Computed values

crystal	symmetry	case	method	remark	substitution energy [eV]
Au5Sn	R32	Cd substituting for Sn, 1 in 4	MACE-MPA-0 (machine-learned potential)	-	-0.3
HfO4Zn2	I41/amd	N-for-O substitution, 1/16 substitution	SevenNet-0+D3(BJ) (machine-learned potential)	-	4.4
Ba2ClCuO2	R-3m	Cd-for-Cu substitution, 1/4 substitution	DFT (PBEsol)	-	1.5
MoReS4	P-1	P-for-S substitution (site 3 of 4), 1/16 substitution	SCAN	doubtful: it includes the strain energy of another functional's geometry	0.4